Calculated properties

PBEsol predicts that a neutral Ga vacancy (V(Ga)) (8-fold site) in Cu6Ga5Hf3 in #12 (28-atom host supercell) has a DOS near EF (about ±0.4 eV) of 0.439 states/eV per atom.
r2SCAN+SOC gives a neutral Ba vacancy (V(Ba)) (site 2 of 2) in AuBa2Si in #160 (28-atom host supercell) a DOS near EF (about ±0.4 eV) of 0.613 states/eV per atom.
EV93 predicts that PPb3Zr5 in #193 has a DOS near EF (about ±0.4 eV) of 0.554 states/eV per atom.
PBEsol gives a neutral Ga-on-Sb antisite (next to 6 Ga) in In2Ga2PSb3 in R-3m (32-atom cell) a DOS near EF (about ±0.4 eV) of 0.453 states/eV per atom.
PBEsol gives a neutral Na vacancy (V(Na)) in F6Na2Ru in #162 (27-atom host supercell) a DOS near EF (about ±0.4 eV) of 0.454 states/eV per atom, a degree of spin polarisation around EF of -99.89 %, a total spin magnetic moment of the cell of 7 Bohr magnetons and a maximum atom-resolved spin moment of 1.407 Bohr magnetons.
HSEsol predicts that a neutral Pt vacancy (V(Pt)) (12-fold site) in AlPdPt2 in #69 (32-atom host supercell) has a DOS near EF (about ±0.4 eV) of 0.420 states/eV per atom.
PBEsol predicts that substitutional Bi on the Nb site (Bi(Nb)) in Nb3Te4 in #176 (1/12 substitution) has a DOS near EF (about ±0.4 eV) of 0.476 states/eV per atom.
r2SCAN gives substitutional Al on the Mg site (Al(Mg)) in BaMg2Si2 in #139 (1/10 substitution) a DOS near EF (about ±0.4 eV) of 0.294 states/eV per atom.
r2SCAN gives Al3MoTi4 in #123 a DOS near EF (about ±0.4 eV) of 0.773 states/eV per atom.
AM05 gives P3Sc4Te in #194 a DOS near EF (about ±0.4 eV) of 0.268 states/eV per atom.
PBEsol predicts that substitutional Ag on the Pt site (Ag(Pt)) in Al2IrMg4Pt in #187 (1/4 substitution) has a DOS near EF (about ±0.4 eV) of 0.397 states/eV per atom.
PBEsol+D3(BJ) predicts that substitutional Al on the S site (Al(S)) (3-fold site) in AsS2Sb2 in #12 (5% Al substitution) has a DOS near EF (about ±0.4 eV) of 0.146 states/eV per atom.